orthorhombic Hf2ZrTa3Cr6 (Cmmm)
functional: r²SCAN+rVV10
DOS near EF (about ±0.4 eV): 0.884 states/eV per atom
near-EF spin polarization: -75.31 %
max. atomic spin moment ms: 1.751 μB

tetragonal KTiF2Cl2 (P4/mmm)
functional: r2SCAN
remark: doubtful: the run may have ended in a false, metastable or unconverged electronic or spin state
DOS near EF (about ±0.4 eV): 0.359 states/eV per atom